Compound	Symmetry	Case	Method	Remark	Result
Nb6CN2	P-3m1	neutral C interstitial, 36-atom cell	PBE	-	DOS near EF (about ±0.4 eV) 0.419 states/eV per atom
CrB-type NiZr(110) slab	-	film thickness 12.5 Å	PBE	-	DOS near EF (about ±0.2 eV) 0.859 states/eV per atom
InAlSb2 (indium aluminum antimonide)	P3m1, no. 156	neutral native In interstitial (In_{i}), simulation box of 36 atoms	PBEsol	doubtful	net spin magnetic moment per cell 0.109 μB; maximum local spin moment 0.004 μB
hexagonal FeSe(11-20) slab	P6_3/mmc, no. 194	film thickness 3.8 Å	PBE	-	average nearest-neighbor distance 2.518 Å; distance between the top and bottom atomic planes of the slab 2.828 Å; smallest interatomic separation 2.517 Å